Computed values

Calculations on Fm-3m LaSe(100) on Fm-3m BaS(100) with r²SCAN+rVV10 with HSE06 band edges (remark: this method failed a lab check: a barrier's change between two metals on one substrate) yield an n-type Schottky barrier of 0.139 eV and a p-type Schottky barrier of 2.93 eV.

With r²SCAN with HSE06 band edges, we obtain for InAs(110) contacted by Mo₃Si (remark: this method failed a lab check: a barrier's change between two contacts on one III–V crystal; this method failed a lab check: a barrier's change between two nitrides or other such compounds on Si or Ge) an n-type Schottky barrier of -0.607 eV and a p-type Schottky barrier of 0.857 eV.

Calculations on InP(110) contacted by K with r²SCAN with HSE06 band edges (remark: this method failed a lab check: a barrier's change between two contacts on one III–V crystal; this method failed a lab check: a barrier's change between two nitrides or other such compounds on Si or Ge) yield an n-type Schottky barrier of 0.216 eV and a p-type Schottky barrier of 1.12 eV.

With r²SCAN+rVV10 with HSE06 band edges, we obtain for Pmmn Cu3Al(100) on P42/mnm ZnSb2O6(101) (remark: this method failed a lab check: a barrier's change between two metals on one substrate) an n-type Schottky barrier of -0.256 eV and a p-type Schottky barrier of 3.07 eV.

Calculations on amorphous Y0.7In0.3O1.5 on 4H-SiC with r²SCAN with hybrid band edges (remark: a learned potential made the glass; this method failed a lab check: barrier for electrons) yield a conduction-band edge of Y₀.₇In₀.₃O₁.₅ above that of 4H-SiC of -0.593 eV.

Calculations on Rh(111) in contact with orthorhombic perovskite-type CaZrO₃(001) with r²SCAN+rVV10 with HSE06 band edges yield an n-type Schottky barrier of 2.21 eV.

With r²SCAN+rVV10 with HSE06 band edges, we obtain for Fm-3m Al(100) on Fm-3m Ba2MgWO6(110), fit 4 (remark: this method failed a lab check: a barrier's change between two metals on one substrate) an n-type Schottky barrier of 0.175 eV and a p-type Schottky barrier of 4.11 eV.

Calculations on a tetragonal Pt₃Ge(112) contact on half-Heusler VFeSb(110) with r²SCAN+rVV10 with HSE06 band edges (remark: this method failed a lab check: a barrier's change between two metals on one substrate) yield an n-type Schottky barrier of 0.690 eV and a p-type Schottky barrier of 0.755 eV.

Calculations on a film of amorphous BaO on 4H-SiC with r²SCAN with hybrid band edges (remark: a learned potential made the glass; this method failed a lab check: barrier for electrons) yield a conduction-band edge of BaO above that of 4H-SiC of -0.104 eV.

With r²SCAN+rVV10 with HSE06 band edges, we obtain for a cubic RuAl(100) contact on tetragonal BPO₄(100) (remark: this method failed a lab check: a barrier's change between two metals on one substrate) an n-type Schottky barrier of 1.85 eV and a p-type Schottky barrier of 7.79 eV.

Calculations on In(101) on Y2Si2O7(111) (thortveitite structure) with r²SCAN+rVV10 with HSE06 band edges yield an n-type Schottky barrier of 2.09 eV.

Calculations on the ZrSiSe/monolayer MoSi₂N₄ junction with r²SCAN+rVV10 with HSE06 band edges (remark: this method failed a lab check: a barrier's change between two contacts, against spectra) yield an n-type Schottky barrier of 1.33 eV and a p-type Schottky barrier of 1.05 eV.

With r²SCAN+rVV10 with HSE06 band edges, we obtain for the PdBi₂/monolayer MoTe₂ junction (remark: this method failed a lab check: a barrier's change between two contacts, against spectra) an n-type Schottky barrier of 0.362 eV and a p-type Schottky barrier of 1.01 eV.

Calculations on Si(110) contacted by PtGe₂ with r²SCAN with HSE06 band edges yield an n-type Schottky barrier of 0.761 eV and a p-type Schottky barrier of 0.358 eV.

With r²SCAN+rVV10 with HSE06 band edges, we obtain for a fcc Rh(111) contact on rhombohedral RhF₃(011̄2) (remark: this method failed a lab check: a barrier's change between two metals on one substrate) an n-type Schottky barrier of 1.79 eV and a p-type Schottky barrier of 1.41 eV.

With r²SCAN+rVV10 with HSE06 band edges, we obtain for a bcc V(110) contact on InSe(0001) (P6̄m2), coincidence cell 2 (remark: this method failed a lab check: a barrier's change between two metals on one substrate) an n-type Schottky barrier of 0.555 eV and a p-type Schottky barrier of 0.546 eV.

With r²SCAN+rVV10 with HSE06 band edges, we obtain for a hexagonal WC(101̄0) contact on hexagonal CuI(112̄0) (remark: this method failed a lab check: a barrier's change between two metals on one substrate) an n-type Schottky barrier of 2.12 eV and a p-type Schottky barrier of 0.478 eV.

With r²SCAN+rVV10 with HSE06 band edges, we obtain for a trigonal Ta₂C(101̄0) contact on hexagonal AlN(101̄0) (remark: this method failed a lab check: a barrier's change between two metals on one substrate) an n-type Schottky barrier of 2.59 eV and a p-type Schottky barrier of 3.06 eV.

Calculations on a rhombohedral Sb(0001) contact on c-BN(110) with r²SCAN+rVV10 with HSE06 band edges (remark: this method failed a lab check: a barrier's change between two metals on one substrate) yield an n-type Schottky barrier of 1.84 eV and a p-type Schottky barrier of 3.95 eV.

With r²SCAN+rVV10 with HSE06 band edges, we obtain for a hexagonal Sr(0001) contact on cubic FeSi(100) (remark: this method failed a lab check: a barrier's change between two metals on one substrate) an n-type Schottky barrier of 0.794 eV and a p-type Schottky barrier of 0.662 eV.

With r²SCAN+rVV10 with HSE06 band edges, we obtain for a C15 YRh₂(111) contact on hexagonal SrAgP(101̄0) (remark: this method failed a lab check: a barrier's change between two metals on one substrate) an n-type Schottky barrier of 0.924 eV and a p-type Schottky barrier of 0.0187 eV.

Calculations on the Bi(011̄2)/monolayer GaS junction with r²SCAN+rVV10 with HSE06 band edges (remark: this method failed a lab check: a barrier's change between two contacts, against spectra) yield an n-type Schottky barrier of 0.617 eV and a p-type Schottky barrier of 2.66 eV.

Calculations on a film of amorphous B₀.₈Ba₀.₂O₁.₀₂N₀.₂₅ on 4H-SiC with r²SCAN with hybrid band edges (remark: a learned potential made the glass; this method failed a lab check: barrier for electrons) yield a conduction-band edge of B₀.₈Ba₀.₂O₁.₀₂N₀.₂₅ above that of 4H-SiC of 2.51 eV.

With r²SCAN+rVV10 with HSE06 band edges, we obtain for an orthorhombic CoB(001) contact on wurtz-stannite Cu₂ZnSiS₄(010) (remark: this method failed a lab check: a barrier's change between two metals on one substrate) an n-type Schottky barrier of 1.42 eV and a p-type Schottky barrier of 1.28 eV.

Calculations on P4/mmm FePt(100) on P42/nmc HfO2(001), fit 2 with r²SCAN+rVV10 with HSE06 band edges (remark: this method failed a lab check: a barrier's change between two metals on one substrate) yield an n-type Schottky barrier of 1.68 eV and a p-type Schottky barrier of 4.63 eV.

Calculations on Na(110) on Sc2O3(110) (bixbyite structure) with r²SCAN+rVV10 with HSE06 band edges yield an n-type Schottky barrier of 1.26 eV.

With r²SCAN+rVV10 with HSE06 band edges, we obtain for an AlB2-type YSi₂(112̄0) contact on orthorhombic Ag₃PSe₄(010) (remark: this method failed a lab check: a barrier's change between two metals on one substrate) an n-type Schottky barrier of 0.667 eV and a p-type Schottky barrier of 0.661 eV.

Calculations on amorphous Al0.5Zn0.5O0.91N0.23 on GaN with r²SCAN with hybrid band edges (remark: a learned potential made the glass; this method failed a lab check: barrier for electrons) yield a conduction-band edge of Al₀.₅Zn₀.₅O₀.₉₁N₀.₂₃ above that of GaN of 0.637 eV.

With r²SCAN+rVV10 with HSE06 band edges, we obtain for a fcc Ag(111) contact on orthorhombic Rb₂S₃(010), coincidence cell 4 (remark: this method failed a lab check: a barrier's change between two metals on one substrate) an n-type Schottky barrier of 0.394 eV and a p-type Schottky barrier of 2.00 eV.

With r²SCAN+rVV10 with HSE06 band edges, we obtain for an orthorhombic Nb₂B₃(010) contact on hexagonal InGaO₃(101̄0) (remark: this method failed a lab check: a barrier's change between two metals on one substrate) an n-type Schottky barrier of 0.182 eV and a p-type Schottky barrier of 3.12 eV.

Calculations on a CsCl-type NdHg(110) contact on trigonal CaCd₂As₂(0001) with r²SCAN+rVV10 with HSE06 band edges (remark: this method failed a lab check: a barrier's change between two metals on one substrate; 4f levels left out) yield an n-type Schottky barrier of 0.587 eV and a p-type Schottky barrier of 0.319 eV.

With r²SCAN+rVV10 with HSE06 band edges, we obtain for a tetragonal MoSi₂(001) contact on triclinic HfZrO₄(001) [baddeleyite (001)] (remark: this method failed a lab check: a barrier's change between two metals on one substrate) an n-type Schottky barrier of 0.948 eV and a p-type Schottky barrier of 4.42 eV.